First-principles data

compound; symmetry; case; method; remark; result
V_O defect in the interface region of a-Al2O3 on a-InGaZnO4; -; 6.4 Å deep in the a-InGaZnO4 layer measured from interface 1, bonded to 2 In and 2 Zn; HSE06; "one site in one model; one charge is only metastable; the glass itself may hold the carrier; the defect moves or rebonds away from this site; not converged with the cell's size; a lower structure may be missing; this method missed its lab check; includes rebonding"; mass-weighted distortion ΔQ (+2/0) 18.5 amu^½ Å
4H-SiC; -; Ta on the Si site, quasi-cubic Si site, spin moment 1 μB in charge state 0 and 2 μB in charge state -1; HISS; -; "total mass-weighted distortion ΔQ (0/-1) 2.00 amu^½ Å; maximum atomic displacement between charge states 0 and -1 0.14 Å"
alpha-GaN; -; defect pair of a Ga vacancy defect and Mn on the Ga site, N↑ − N↓ equivalent to 2 μB at q = -1 and 3 μB at q = -2; HISS; "the spin is unsure; may be a broken-symmetry spin state"; "total mass-weighted distortion ΔQ (-1/-2) 1.75 amu^½ Å; maximum atomic displacement between charge states -1 and -2 0.11 Å"
ZnGaInO4; P2/m, #10; defect pair of an In vacancy defect and Li on the Zn site, cation-ordered structure, In site coordinated by 6 O, average distance 2.19 Å, total magnetic moment 3 μB for q = +1 and 2 μB for q = 0; HSE06; the same atoms are lower as another defect; "total mass-weighted distortion ΔQ (+1/0) 3.04 amu^½ Å; maximum atomic displacement between charge states +1 and 0 0.19 Å"
monoclinic HfO2; -; defect pair of a H interstitial defect and a F interstitial defect, N↑ − N↓ equivalent to 0 μB at q = 0 and 1 μB at q = -1; DD-r²SCAN; one charge is never the lowest (negative U); "total mass-weighted distortion ΔQ (0/-1) 2.54 amu^½ Å; maximum atomic displacement between charge states 0 and -1 0.20 Å"
diamond-cubic Ge; -; defect pair of a H interstitial defect and a lattice vacancy, N↑ − N↓ equivalent to 1 μB at q = -2 and 0 μB at q = -3; HISS; -; "total mass-weighted distortion ΔQ (-2/-3) 2.72 amu^½ Å; maximum atomic displacement between charge states -2 and -3 0.20 Å"
β-Si3N4; P63/m; Ta on Si's site, net spin 0 μB at charge +1 and 1 μB at charge 0; DD-r²SCAN; -; "total mass-weighted distortion ΔQ (+1/0) 1.76 amu^½ Å; maximum atomic displacement between charge states +1 and 0 0.11 Å"
an O vacancy near the interface of amorphous HfO2 on monolayer WSe2; -; 6.3 Å into the amorphous HfO2 from interface 2, at a site bonded to 3 Hf; HSE06+D3(BJ); "one site in one model; one charge is only metastable; the glass itself may hold the carrier; the defect moves or rebonds away from this site; not converged with the cell's size; a lower structure may be missing; this method missed its lab check; includes rebonding"; mass-weighted distortion ΔQ (+2/0) 23.4 amu^½ Å
hafnon (HfSiO4); -; Si vacancy defect, net magnetization 4 μB (q = +2), 3 μB (q = +1), metastable geometry for q = +1; HSE06; the same atoms are lower as another defect; "total mass-weighted distortion ΔQ (+2/+1) 2.83 amu^½ Å; maximum atomic displacement between charge states +2 and +1 0.15 Å"
alpha-quartz SiO2; P3221; As on Si's site next to a vacancy of O, net spin 1 μB at charge +2 and 0 μB at charge +1, in a metastable form at charge +1; HISS; "it has rearranged away from the named sites; an unsure charge correction"; "total mass-weighted distortion ΔQ (+2/+1) 2.83 amu^½ Å; maximum atomic displacement between charge states +2 and +1 0.18 Å"
wurtzite ZnO; P63mc; vacancy of Zn, net spin 1 μB at charge -1 and 0 μB at charge -2; DD-r²SCAN; -; "total mass-weighted distortion ΔQ (-1/-2) 2.58 amu^½ Å; maximum atomic displacement between charge states -1 and -2 0.17 Å"
α-Al2O3; -; Br on the O site, net magnetization 1 μB (q = +2), 0 μB (q = +1), metastable geometry for q = +1; HSE06; one charge is never the lowest (negative U); "total mass-weighted distortion ΔQ (+2/+1) 1.97 amu^½ Å; maximum atomic displacement between charge states +2 and +1 0.18 Å"